Compound & Space group & Functional & Remark & Result \\
\hline
rhombohedral La$_{4}$Ti$_{3}$O$_{12}$(10$\bar{1}$4) on top of zinc-blende BeTe(100) & - & r2SCAN+rVV10 & - & work of interfacial separation 1.50 J m⁻²; d$_{min}$ (film–substrate) 1.52 Å; interface dipole -2.68 eV \\
cubic CoSi$_{2}$(110)/cubic CdSe(110) & - & r2SCAN+rVV10 with HSE06 band edges & this method failed a lab check: a barrier's change between two metals on one substrate & E$_{c}$ − E$_{F}$ at the interface -0.195 eV; E$_{F}$ − E$_{v}$ at the interface 1.59 eV \\
film of anti-Ruddlesden-Popper Ca$_{4}$P$_{2}$O(001) on orthorhombic CaB$_{2}$O$_{4}$(101) & - & r2SCAN+rVV10 with HSE06 band edges & - & valence-band edge of Ca$_{4}$P$_{2}$O above that of CaB$_{2}$O$_{4}$ 4.22 eV; conduction-band edge of Ca$_{4}$P$_{2}$O above that of CaB$_{2}$O$_{4}$ -0.967 eV \\
film of cubic CdS(111)B on rhombohedral Al$_{2}$O$_{3}$(0001), coincidence cell 2 & - & r2SCAN+rVV10 with HSE06 band edges & - & valence-band edge of CdS above that of Al$_{2}$O$_{3}$ 0.959 eV; conduction-band edge of CdS above that of Al$_{2}$O$_{3}$ -5.13 eV \\
orthorhombic NaAlF$_{4}$(010) on top of orthorhombic Zn$_{2}$SnO$_{4}$(100) [spinel (110)] & - & r2SCAN+rVV10 & - & work of interfacial separation 0.662 J m⁻²; d$_{min}$ (film–substrate) 1.94 Å; interface dipole -0.757 eV \\
Nb$_{3}$Te$_{4}$ & No. 176 & r2SCAN+rVV10 & - & theoretical density 7.20 g/cm3; decomposition energy ΔE$_{d}$ (compound minus competing phases) -33 meV per atom; cohesive energy (E$_{coh}$) 4.89 eV atom⁻¹; density of states at the Fermi level 0.48 per eV per atom \\
film of tetragonal GeO$_{2}$(100) on P-AuBr(001) & - & r2SCAN+rVV10 with HSE06 band edges & - & valence-band edge of GeO$_{2}$ above that of AuBr -3.16 eV; conduction-band edge of GeO$_{2}$ above that of AuBr -1.92 eV \\
La$_{2}$SnTe & No. 15 & r2SCAN+rVV10 & - & magnetic moment 0.00 μB per atom \\